Computed values

optB88-vdW//r²SCAN+rVV10 predicts that the reaction Ru(tmm)(CO)3 → Ru(tmm)(CO)2* + CO* (Ru(tmm)(CO)3 = tricarbonyl(trimethylenemethane)ruthenium) at a full inhibitor layer of iodoethane (bound by EtI → C2H4* + I* + ½ H2; 2.5 per nm²), less one molecule per cell, on clean (0001) surface of ruthenium (slab cell with a surface area of 1.57 nm²) (remark: not checked against measurements; the inhibitors move aside, over an unknown barrier) has a reaction energy with the products still adsorbed, referenced to the separated reactants of -2.57 eV.
optB88-vdW//rev-vdW-DF2 gives the reaction AlH3F* → AlH2F* + H* on W(110) (remark: this method puts whole depositions too far uphill) a ΔE_rxn (species adsorbed separately) of -0.16 eV.
rev-vdW-DF2 predicts that the reaction AlH2(CH3)* → AlH2* + CH3* on Al-terminated γ-TiAl(110) (remark: this method puts whole depositions too far uphill) has a ΔE_rxn (species adsorbed separately) of 0.55 eV.
ωB97M-V//r²SCAN+rVV10 gives the reaction H2 → H* + H* on a-WO₃ with 4.1 OH/nm² (W native oxide model) (slab cell with a surface area of 1.46 nm²) (remark: not checked against measurements; one patch of a glass that a learned potential made) a reaction energy with the products still adsorbed, referenced to the separated reactants of 0.79 eV.
RPBE//rev-vdW-DF2 predicts that the reaction AlH(EtCp)* → AlH* + (EtCp)* on Al/Co-terminated CoAl(110) (remark: this method puts whole depositions too far uphill) has a ΔE_rxn (species adsorbed separately) of -0.35 eV.
optB88-vdW//rev-vdW-DF2 gives the reaction CH3CO* → CH3* + CO* on Rh(111) (remark: not checked against measurements) a ΔE_rxn (species adsorbed separately) of -0.30 eV.
PBE0-D3(BJ) on r²SCAN+rVV10 geometries predicts that the reaction Si-O + H2O → Si-OH + H-O of one molecule with one Si-O bond in amorphous SiO₂ (densified) (attack at the Si of one SiO4 unit, 1.61 Å bond taken as typical, leaving O shared by 2 Si with a bridging angle of 143°) (remark: the same calculation in r2SCAN+rVV10 missed its lab check on reaction energies; the glass is a bond-switching model) has an energy change on reaction, starting from the free gas and the gas-free glass (negative when favoured) of 1.00 eV.
RPBE//rev-vdW-DF2 gives the reaction SiHCl* → SiH* + Cl* on Mo/Si-terminated tetragonal MoSi2(110) (remark: not checked against measurements) a ΔE_rxn (species adsorbed separately) of -0.18 eV.